When Ti5AgSb3 (P63/mcm) is calculated with r2SCAN meta-GGA, the Ti 3d orbital occupancy per atom is 3.1, the mean energy of the filled titanium 3d states measured from the Fermi level is -1.65 eV, the Ag 4d orbital occupancy per atom is 9.7, the mean energy of the filled silver 4d states measured from the Fermi level is -5.63 eV, the Sb 5s orbital occupancy per atom is 1.5 and the mean energy of the filled antimony 5s states measured from the Fermi level is -10.54 eV.

When the Mg-Rh-Pd compound Mg8Rh2Pd (C2/m) is calculated with r2SCAN meta-GGA, the average Bader volume per Mg atom is 7.0 Å³, the average Bader volume per Rh atom is 45.6 Å³ and the average Bader volume per Pd atom is 46.0 Å³.

When KLaMgS3 (potassium lanthanum magnesium sulfide) (Pnma) is calculated with r2SCAN+rVV10, the me*[010] is 1.6 mₑ, the electron m* (∥ a) is 3.4 mₑ and the electron mass parallel to the c-axis is 3.6 mₑ.

When Fr2MnCl6 (francium manganese chloride) (Fm-3m) is calculated with r2SCAN+U+rVV10 shifted to the HSE06 gap, the refractive index extrapolated to infinite wavelength is 1.93, the electronic contribution to the dielectric constant is 3.71, the refractive index at 589 nm is 2.09, the photon energy at which the direct absorption coefficient reaches 1 μm⁻¹ is 2.50 eV, the theoretical absorption onset energy minus bandgap is 0.25 eV and the photon energy at which the direct absorption coefficient reaches 10 μm⁻¹ is 2.66 eV.

When Sr2Cu3Si2 (strontium copper silicide) (C2/m) is calculated with r2SCAN meta-GGA, the average Sr Bader charge is 1.25 e, the average Cu Bader charge is -0.44 e and the average Si Bader charge is -0.60 e.

When the 99Ru Mössbauer spectrum of Y6RuTe2 (P-62m) is calculated with r2SCAN+rVV10, the ruthenium isomer shift referenced to metallic ruthenium is 0.19 mm/s, the eQV_zz(Ru) is 0.71 mm/s, the EFG Vzz (Ru) is 9.21 ×10²¹ V/m² and the ηQ(Ru) is 0.00.

When Pd7Au3Zn2 (Fmmm) is calculated with r2SCAN meta-GGA, the 4d-projected local density of states at the Fermi level per eV per palladium atom is 0.66, the 5d-projected local density of states at the Fermi level per eV per gold atom is 0.17 and the 3d-projected local density of states at the Fermi level per eV per zinc atom is 0.006.

We ran r2SCAN meta-GGA on Mg3Au4In7 (C2/m) and found that its elastic modulus c44 is 13.3 GPa, its elastic modulus c55 is 15.4 GPa, its elastic modulus c66 is 13.2 GPa, its elastic modulus c15 is -3.0 GPa, its elastic modulus c25 is 0.2 GPa and its elastic modulus c35 is -7.7 GPa.

When La2CoGaSb (P4/mmm) is calculated with r2SCAN+rVV10, the Fermi-level DOS including spin-orbit effects is 0.42 per eV per atom.

When Li2V3SbO8 (R-3m) is calculated with HSE06 hybrid DFT, the largest magnitude of the magnetisation integrated over one V-centred atomic sphere is 1.53 μB.

When MnCr3O8 (Cmc21) is calculated with r2SCAN+U shifted to the HSE06 gap, the theoretical absorption onset energy minus bandgap is 0.12 eV, the photon energy at which the direct absorption coefficient reaches 10 μm⁻¹ is 2.21 eV, the absorption coefficient at 589 nm from direct transitions is 0.00 per μm and the ideal solar cell efficiency η (thickness L = 0.5 μm, direct absorption) is 18.2 %.

When Na2HgSnSe4 (sodium mercury tin selenide) (I-4) is calculated with r2SCAN+rVV10, the electron density-of-states effective mass is 0.24 mₑ, the effective density of states in the conduction band at room temperature is 2.9e+18 per cm³, the splitting between the lowest and second-lowest conduction bands is 1.67 eV, the effective mass of holes is 0.79 mₑ, the density of states effective mass of holes is 0.80 mₑ and the effective DOS Nv (T = 300 K) is 1.8e+19 per cm³.

When CsHg3F9 (P6/mmm) is calculated with r2SCAN meta-GGA, the resistivity–mean free path product along the worst axis is 34.3 ×10⁻¹⁶ Ω m².

When the Ca-Hg-Sn compound CaHgSn (P63/mmc) is calculated with r2SCAN meta-GGA, the average Ca Bader charge is 1.43 e, the average Hg Bader charge is -0.79 e and the average Sn Bader charge is -0.64 e.

We ran r2SCAN meta-GGA on YFe3CoB (yttrium iron cobalt boride) (P6/mmm) and found that its average Y Bader charge is 1.66 e, its average Fe Bader charge is -0.05 e, its average Co Bader charge is -0.53 e and its average B Bader charge is -0.97 e.

When BaPd2SnSb (barium palladium tin antimonide) (P21/m) is calculated with r2SCAN meta-GGA, the absorption cross section per particle volume (C_abs/V) for a small sphere immersed in water, 400 to 700 nm is 32 μm²/μm³ and the absorption cross section per particle volume (C_abs/V) for a small sphere immersed in water, 700 to 1350 nm is 6.5 μm²/μm³.